Simulation summary

Na3TeF in Pm-3m, I dopant on a Te site (I_Te), site fraction 1/8 | r2SCAN+D4 (remark: doubtful: it includes the strain energy of another functional's geometry) | substitutional energy: 1.60 eV
InPd5Ge in P4/mmm, Ag dopant on a Pd site (Ag_Pd) (12-fold site), site fraction 1/20 | MACE-MPA-0 (machine-learned potential) | substitutional energy: 0.55 eV
SnGe2 in Cm, As substituting for Ge (site 6 of 8), 1 in 24 | rMS-RPBEl (remark: doubtful: it includes the strain energy of another functional's geometry) | substitutional energy: 0.42 eV
Zn2Rh4MgGe in P4/mmm, Ga dopant on a Zn site (Ga_Zn) (site 2 of 2), site fraction 1/8 | SevenNet-0 (machine-learned potential) | substitutional energy: -0.73 eV
Pd9Y2La in P4/mmm, Sc dopant on an Y site (Sc_Y), site fraction 1/4 | OFR2 (remark: doubtful: it includes the strain energy of another functional's geometry) | substitutional energy: 0.13 eV
Sn5Ge5Si2 in P3m1, C dopant on a Ge site (C_Ge) (site 1 of 5), site fraction 1/15 | mBEEF (remark: doubtful: it includes the strain energy of another functional's geometry) | substitutional energy: 1.97 eV
Cd3MgSeTe3 in Amm2, S dopant on a Se site (S_Se), site fraction 1/4 | DFT (r2SCAN) | substitutional energy: 0.02 eV
Sr3BSbO3 in P63/mmc, Se substituting for Sb, 1 in 6 | DFT (r2SCAN) | substitutional energy: 0.05 eV